Simulation summary

When trigonal Co2Ni2CuPd [P3m1] (+2% [0001] uniaxial strain) is calculated with DFT (PBE), the unit-cell edge length a is 2.566 Å, the unit cell dimension c is 25.47 Å, the crystal density is 9.262 g/cm3, the ⟨dNN⟩ is 2.503 Å, the min. Cu–1NN distance is 2.566 Å and the distance from copper to the furthest atom in its first coordination sphere is 2.598 Å. When tetragonal CoSi2 [I4/mmm] is calculated with GFN1-xTB (tight binding), the θD^el is 400.0 K. In experiments on CoSi2 (Fm-3m), the Debye temperature is 520 K (calorimetric, low-temperature specific heat).